DFT results

β-V2Zn2O7 (C2/m), cobalt incorporated on the vanadium sublattice (Co_V), with 16.7% cobalt by r²SCAN → calculated widest band gap in the vicinity of the Fermi level 0.637 eV, calculated gap between the highest occupied and lowest unoccupied levels 0.467 eV